DFT results

1. VMoNi12Ga2 (space group I4/mmm): r2SCAN meta-GGA volume 11.1 Å³ per atom
2. LaGa (space group #63): r2SCAN meta-GGA volume 25.4 Å³ per atom
3. CaMgLa4Zn6 (space group #139): vdW-DF3-opt2 volume 24.1 Å³ per atom
4. TiNbAl2 (space group #123): DFT (PBEsol) volume 16.1 Å³ per atom
5. Bi2O2Te (space group #139): MACE-MPA-0 (machine-learned potential) volume 20.6 Å³ per atom
6. Nb3WMo2 (space group #65): DFT (PBEsol) volume 16.3 Å³ per atom
7. ordered Sr0.5Ca0.5TiO3 (space group #121): mBEEF volume 11.7 Å³ per atom
8. Au8Ag (space group I4/mmm): EAM (force field) volume 16.9 Å³ per atom